Calculated properties

crystal  case  theory  remark  result
cubic diindium trioxide  substitutional rhodium impurity at the indium site, charge +2, spin 1, on the In site with 6 O at a mean 2.18 Å, about Ci symmetry, nucleus: In with 6 O at 2.12 to 2.28 Å, 3.35 Å from the atom with the most spin, mean of 2 alike  PBEsol on HSE06 geometries  the isotropic part lacks core polarization  isotropic hyperfine coupling constant a_iso for ¹¹⁵In -12.9 MHz; axial hyperfine parameter b for indium-115 (with A∥ = a + 2b) 0.29 MHz
amorphous In-Ga-Zn oxide (In:Ga:Zn = 1:4:1)  Ga atom (bonded to 4 O; 3.98 Å from the defect) at an O vacancy (charge +2; the missing O was bonded to 2 Ga and 1 Zn; nearest metals Ga at 1.6 Å, Ga at 2.4 Å, Zn at 2.7 Å, Ga at 3.0 Å and Ga at 3.5 Å)  HSE06 on r²SCAN geometries  such values missed their lab check; a learned potential made the glass; includes a lasting rearrangement of the glass  nuclear quadrupole coupling constant C_Q of ⁷¹Ga 13.9 MHz
aluminium nitride  substitutional cobalt impurity at the aluminum site, charge +2  PBEsol  from a small supercell, whose images affect the defect strongly  on-site force constant of Co along the softest direction 22.6 eV/Å²; on-site force constant of Co along the intermediate principal axis 24.8 eV/Å²; Co self-force constant along the stiffest principal axis 24.8 eV/Å²
4H-carborundum  substitutional palladium impurity at the silicon site, 4H polytype, charge -1, spin 3/2, on the hexagonal site of Si, about C3v symmetry, nucleus: C with 3 Si at 1.84 Å and 1 Pd at 2.08 Å, 2.08 Å from the atom with the most spin, mean of 3 alike  HSE06  -  principal ¹³C hyperfine coupling constant of smallest magnitude 5.67 MHz; ¹³C hyperfine tensor eigenvalue with the second-largest absolute value 5.90 MHz; largest-magnitude principal value of the ¹³C hyperfine tensor 31.2 MHz; core spin-polarisation contribution to the ¹³C Fermi contact term -11.4 MHz